At the rev-vdW-DF2 level, Ni(CH2CHCH2)Cp adsorbed on Ni-terminated δ-Ni2Si(100) (axes b < a < c) shows a zero-point energy change on adsorption of -0.06 eV, a net Bader charge on the adsorbate of -0.56 e, a work function change on adsorption (one adsorbate per 1.05 nm²) of -0.88 eV and a highest harmonic wavenumber of the adsorbate of 3091 cm-1.
According to rev-vdW-DF2, N(CH3)3 adsorbed on the Al/Co-terminated CoAl(110) surface has a zero-point energy change on adsorption of 0.06 eV, a net Bader charge on the adsorbate of -0.09 e, a work function change on adsorption (one adsorbate per 0.91 nm²) of -1.20 eV and a highest harmonic wavenumber of the adsorbate of 3017 cm-1.